compound & case & theory & remark & out-of-plane IR intensity per cell [km/mol] \\
\hline
Q³ α-cristobalite SiO$_2$(101) surface (4.9 SiOH nm⁻²) & band of the O-H stretch of hydrogen-bonded OH bonded to Si (the lower in wavenumber of 2 such; one mode per cell) at the reacting site after the step O-SiMe3* + SiH2(NEt2)2 → O-SiH2(NEt2)* + SiMe3(NEt2) (earlier: SiMe3(NMe2) binds at O-H and loses NMe2 as HNMe2), 1.6 nm² surface cell & DFT-PBEsol & not checked against measurements; the product may have lower forms & 890 \\